Calculated properties

## CHCHC(CC)CHCHCC* + O* → CCHC(CC)CHCHCC* + OH* step on the (0001) surface of Ru
rev-vdW-DF2 results
remark: this method missed its lab check
ΔE‡ from the separately adsorbed reactants: 1.38 eV

## MoCl5(a) + H(a) → MoCl4(a) + HCl(a) on Mo5Si3(110) (Si-terminated)
optB88-vdW//rev-vdW-DF2 results
remark: the same calculation in rev-vdW-DF2 missed its lab check; only an estimate, as no saddle converged; further bonds break past the saddle
ΔE‡ from the separately adsorbed reactants: 2.26 eV

## the reaction Rh(acac)(cod)* + O* → Rh(cyclo[CH2CH2CHCHCH2CHCHCH])(acac)* + OH* on Rh(111), acac: acetylacetonate, cod: 1,5-cyclooctadiene
rev-vdW-DF2 results
remark: this method missed its lab check
ΔE‡ from the separately adsorbed reactants: 1.66 eV

## reaction Ti(CH3CH(CH3)O)2(NH)* + H* → Ti(CH3CH(CH3)O)(NH)* + CH3CH(CH3)OH* on N/Ti-terminated TiN(100)
rev-vdW-DF2 results
remark: this method missed its lab check; the saddle is only one stage's, and another may be higher; DFT didn't follow the whole path
ΔE‡ from the separately adsorbed reactants: 1.50 eV

## surface reaction SiCl* + H* → HCl* + Si* on the Si-terminated tetragonal MoSi2(112) surface
r2SCAN+rVV10//rev-vdW-DF2 results
remark: the same calculation in rev-vdW-DF2 missed its lab check; the surface itself rearranges
ΔE‡ from the separately adsorbed reactants: 1.80 eV

## reaction NiCl* + H* → Ni* + HCl* on Ni-terminated δ-Ni2Si(100) (axes b < a < c)
rev-vdW-DF2 results
remark: this method missed its lab check; the saddle is mainly another motion than the bond's breaking
ΔE‡ from the separately adsorbed reactants: 1.29 eV

## surface reaction Me-amd(ads) + H2O2(ads) → HMe-amd(ads) + OOH(ads) on Ir(111), HMe-amd: N,N'-dimethylacetamidine, Me-amd: N,N'-dimethylacetamidinate
RPBE//rev-vdW-DF2 results
remark: the top lies below the separated reactants or products
ΔE‡ from the separately adsorbed reactants: 0.27 eV

## CoCl2* + Al* → CoCl* + AlCl* on CoAl(110) (mixed Al/Co termination)
rev-vdW-DF2 results
remark: this method missed its lab check; the saddle is only one stage's, and another may be higher; a lower minimum lies just before the saddle; DFT didn't follow the whole path
ΔE‡ from the separately adsorbed reactants: 0.05 eV